PBE run on Ni₈CO [P4/mmm, no. 123], FM ordering finished: calculated band gap = 0.0 eV